First-principles data

Within r2SCAN meta-GGA, one impact of a neutral 25 eV Xe atom on initially bare Si(100), with buckled dimers (p(2×2)), after adding 13.5 F per nm² (incident along the normal, aimed at a point 0.1 Å from the highest Si atom, on a line that passes 1.30 Å from F 0.8 Å above the top and 1.50 Å from F 0.6 Å above the top, slab at 0 K, at the moment of the greatest force on the projectile) (remark: not checked against measurements; one trajectory, not a mean) is found to have an E_pot relative to the resting slab plus the isolated projectile of 8.97 eV.